Calculated properties

With SCAN, we obtain for YGe3 (I4/mmm) (remark: doubtful: it includes the strain energy of another functional's geometry) an E<sub>form</sub> of -0.5 eV atom⁻¹.